DFT results

LiReO2F4 (space group P-421m); r2SCAN+rVV10; percent change in lattice parameter a per 1% change in volume 0.29; percent expansion of the c axis for 1% volume expansion 0.41
Cu2CdSnTe2S2 (space group Fmm2), electrons; r2SCAN with spin–orbit coupling (remark: The undoped crystal's own electrons and holes change the coefficient by 10 μV/K or more up to 10¹⁸ per cm³ at 300 K, up to 10¹⁹ at 600 K and up to 10²⁰ at 900 K, and the second set's often at heavier doping and lower temperature too. Those values hang on the gap, and on giving electrons and holes the same relaxation time. r2SCAN usually makes a gap too narrow. HSE06 gives these bands a gap of 0.53 eV); Seebeck coefficient (1e+18 cm⁻³ doping, 300 K) -135 μV/K; Seebeck coefficient (1e+19 cm⁻³ doping, 300 K) -143 μV/K; Seebeck coefficient (1e+20 cm⁻³ doping, 300 K) -51 μV/K